Compound; Symmetry; System; Theory; Remark; Result
wurtzite gallium(III) nitride; P63mc; B(Ga)–Vac(N) complex, total spin moment of 0 μB in the +3 charge state and 1 μB in the +2 charge state; r²SCAN + one-dimensional multiphonon theory with HSE06 coupling; "one charge is never the lowest (negative U); the repulsion is overstated; such values missed their lab check badly, and real capture can be far faster"; direct MPE hole capture cross section at 300 K (initial charge +2) 4.2e-22 cm²
monoclinic zirconium dioxide; -; N(O)–N(O) complex, lowest-energy configuration for each charge state; DD-r²SCAN; "the spin is unsure; not checked against measurements"; "relaxation volume of the defect with charge +2, electron chemical potential at the VBM 4.1 Å³; charge-state +2 relaxation volume, Fermi level pinned to the conduction band edge 4.7 Å³"
further H atom added to Ru(10-15) with an existing H coverage of 11.8 atoms nm⁻²; -; slab area 1.69 × 10⁻¹⁴ cm² per cell; RPBE//rev-vdW-DF2; the same calculation in rev-vdW-DF2 missed its lab check on clean surfaces; ΔE_form, H2(g) reference -0.15 eV
a-Ga2O3; -; "Ga atom (bonded to 5 O; 3.43 Å from the defect) at interstitial H (charge -1; as H on metal; nearest metals Ga at 1.6 Å, Ga at 1.8 Å, Ga at 2.8 Å, Ga at 2.9 Å and Ga at 3.0 Å)"; DFT (r2SCAN); "such values missed their lab check; a learned potential made the glass; usually not the lowest form at this charge"; "C_Q(⁷¹Ga) -15.4 MHz; EFG asymmetry parameter η 0.71"